With r2SCAN, we obtain for GaN (P63mc) with Sn on 2.78% of the N sites (1.2×10²¹ cm⁻³) (periodic array of neutral dopants, at the undoped r2SCAN lattice, site symmetry 3m) (remark: not checked against measurements) a mean nearest-neighbour distance of tin of 2.350 angstrom, a smallest first-neighbour distance around tin of 2.337 angstrom, a largest first-shell Sn–neighbor separation of 2.354 angstrom, a Sn displacement from the substitutional site of 0.12 angstrom, a total spin moment per impurity of 0.80 Bohr magnetons and a mean nearest-neighbour distance at the substitution site in the pristine host of 1.948 angstrom. Calculations on tin-doped BAs (F-43m) with a dopant concentration of 5.7×10²⁰ atoms/cm³ (1.56% of the boron replaced) (periodic array of neutral dopants, at the undoped r2SCAN lattice, site symmetry -43m) with r2SCAN (remark: not checked against measurements) yield a mean nearest-neighbour distance of tin of 2.425 angstrom, a Sn displacement from the substitutional site of 0.00 angstrom and a mean nearest-neighbour distance at the substitution site in the pristine host of 2.072 angstrom.